DFT results

With TASK on r2SCAN geometries, we obtain for Zn2SnO4 (P4122) with Ta on 12.5% of the Sn sites (1.5×10²¹ cm⁻³) (periodic array of neutral dopants, at the undoped r2SCAN lattice, no spin-orbit coupling) (remark: the same calculation in HSE06 missed its lab check) a computed energy gap change due to doping, between the band edges of host character of 0.129 eV.